At the transition-state theory on r2SCAN+rVV10 level, the reaction Mo(CO)5* + H2 → Mo(CO)5(H2) (which leaves the surface) on amorphous SiO2 (4.1 OH/nm²) after the reaction Mo(CO)6 → Mo(CO)5* + CO (10 Pa gas pressure, 1.45 nm² cell) (remark: not checked against measurements; one patch of a glass that a learned potential made; the slab has a lower form) shows an Ea(from adsorbed state, 250 °C) in the Arrhenius rate law of 0.43 eV, a log10 A (s⁻¹), reaction from the adsorbed state, 250 °C of 10.7, a decadic logarithm of the rate coefficient in s⁻¹ for reaction out of the adsorbed state at 250 °C of 6.6, a log10 kr (reverse reaction, kr in s⁻¹) at 250 °C of 10.4, a −kB d ln k_des/d(1/T) of the gaseous product at 250 °C of 0.71 eV and a log10 A (s⁻¹) for desorption of the gaseous product at 250 °C of 18.1.

According to transition-state theory on rev-vdW-DF2//r2SCAN+rVV10, the reaction Mo(CO)6 → Mo(CO)5* + CO* at a full inhibitor layer of 1-hexyne (bound by BuCCH → C6H9* + ½ H2; 5.4 per nm²) on bare W(110) (1.48 nm² cell, gas at 10 Pa) (remark: not checked against measurements; from a constrained structure, not a true saddle; with estimated vibrations) has an Ea(from adsorbed state, 250 °C) in the Arrhenius rate law of 4.72 eV, a decadic logarithm of the rate coefficient in s⁻¹ for reaction out of the adsorbed state at 250 °C of -35.5 and a log10 of the reactive sticking coefficient at 250 °C of -49.8.